| compound | symmetry | case | method | remark | result |
|---|---|---|---|---|---|
| Ta2Si | - | slab cut parallel to the (101) plane, thickness ≈ 10 Å | LDA | - | density of states within about 0.2 eV of the Fermi level 0.823 states/eV per atom |
| SnGeSb2 | R3m, no. 160 | - | MACE-MPA-0 (machine-learned potential) | - | volume 32.7 Å³/atom |
| SrCaTi2O6(100) | I-42m, no. 121 | 5.4 Å thin film | rigid-ion Morse (force field) | - | surface energy 1.34 J/m2 |
| Hf2Si | I4/mcm | neutral Si vacancy, 24-atom cell | LDA | - | density of states within about 0.4 eV of the Fermi level 0.544 states/eV per atom |
| SnBiSbTe4 | R3m, no. 160 | freestanding sheet, 2-layer stack | rVV10 | - | cleavage energy 0.43 J/m2 |
| Hf2Sn2Se3S5 | Cm, no. 8 | freestanding sheet, layer number N = 1 | HSE03 | doubtful | ionization potential 6.64 eV |
| zinc-blende ZnSe | F-43m | Ga substituting for Zn, 1 in 16 | LDA | doubtful: it includes the strain energy of another functional's geometry | substitution energy 1.40 eV |
| Ba2SrPbO | P4/mmm | - | PBE+D3(BJ) | - | bulk modulus 39 GPa |
| MgCdTe2 | R3m | neutral Te vacancy (next to 3 Cd and 1 Mg), 28-atom cell, from the pure elements | PBEsol | - | formation energy 2.78 eV |
| Ta10NbV | C2/m, no. 12 | - | LDA | - | density of states within about 0.4 eV of the Fermi level 1.341 states/eV per atom |
| ScAlN2(11-20) | P3m1, no. 156 | 5.0 Å thin film | PBEsol | - | ionization potential 4.36 eV |
| monoclinic Ga2S3 | Cc | (010) surface, 9.6 Å film | PBE | - | electron affinity 3.90 eV |
| CuInSSe | P3m1 | (11-20) surface, 6.0 Å film | MS2 | - | electron affinity 4.39 eV |
| Zr2N2ClBr | R3m, no. 160 | freestanding sheet, 2-layer stack | PBE+D3(BJ) | - | cleavage energy 0.30 J/m2 |
| NaAgLi2H8N4 | C2, no. 5 | - | PET-MAD-S 1.6 (machine-learned potential) | - | highest zone-centre vibration of the computed cell 3453 cm⁻¹ |
| Sn3Se2Te | Immm | - | TPSS | doubtful: it includes the strain energy of another functional's geometry | formation energy -0.43 eV/atom |